Computed values

| Crystal | Space group | Case | Method | Remark | Result |
|---|---|---|---|---|---|
| TiMo2S5Se | Cm | - | rVV10 | - | ΔHf -0.98 eV per atom |
| ScZr2Bi | Cmcm | - | PBEsol | - | volume 23.5 Å³/atom |
| monoclinic CaMgAsO4F | C2/c | Sb dopant on an As site, 1 in 4 | LDA | - | calculated maximum bandgap in the neighbourhood of the Fermi energy 3.701 eV; calculated HOMO-LUMO gap 3.701 eV |
| cubic MnCu2Ga | Fm-3m | - | HSE06 | - | total magnetic moment per atom 1.02 μ_B/atom |
| L10 TaIr | - | neutral Ta-on-Ir antisite defect, 32-atom cell | r²SCAN | - | density of states within about 0.4 eV of the Fermi energy 0.637 states/eV per atom |
| (100)-oriented tetragonal BaCoRhGe2 surface | I-4m2 | 8.1 Å film | optPBE-vdW | - | density of states within about 0.2 eV of the Fermi energy 0.637 states/eV per atom |
| Cs3RbS2 | P-4m2 | neutral S vacancy, 24-atom cell, from the pure elements | SevenNet-0 (machine-learned potential) | - | formation energy E_f 2.01 eV |
| BaTa2O6 | P-31m | Ru substituting for Ta, 25% Ru | vdW-DF2 | - | calculated HOMO-LUMO gap 0.499 eV |
| Fe2Pt5Ni5 | C2/m | neutral Ni vacancy (next to 4 Ni and 8 Pt), 36-atom cell, from the pure elements | MACE-MPA-0 (machine-learned potential) | - | formation energy E_f 1.12 eV |
| AuGaSe2 | Pna21 | - | HSE06 | - | calculated bandgap 1.92 eV |
| tetragonal Ga2Sn4BiAs | I-4 | - | PBEsol | - | ΔHf 0.03 eV per atom |
| CaYSeS | R3m | neutral Y interstitial, 28-atom cell | vdW-DF2 | - | density of states within about 0.4 eV of the Fermi energy 0.367 states/eV per atom |
| HfFeB4 | Cmmm | neutral Fe-on-B antisite (site 1 of 3), 24-atom cell | rMS-RPBEl | - | density of states within about 0.4 eV of the Fermi energy 0.391 states/eV per atom |
| monoclinic ordered KRhSe0.5S1.5 | Cm | - | r²SCAN | - | hole effective mass (harmonic mean over directions) 1.354 mₑ; polycrystalline shear modulus in the Voigt-Reuss-Hill approximation 37.32 GPa; VRH Young's modulus 94.68 GPa; mixing energy relative to KRhSe2 and KRhS2 in the P-3m1 structure 7.966 meV/atom; Poisson's ratio νH in the Hill approximation 0.269; longitudinal wave speed cL in a polycrystal 5.089 km/s |
| (001)-oriented orthorhombic SrBiAs surface | Cmcm | 6.5 Å film | optB88-vdW | doubtful: it includes the strain energy of another functional's geometry | E_surf 0.62 J m-2 |
| monoclinic ordered PtSSe0.5Te0.5 | P2/m | neutral Pt-on-Te antisite defect, 24-atom cell | HSE03 | - | density of states within about 0.4 eV of the Fermi energy 0.073 states/eV per atom |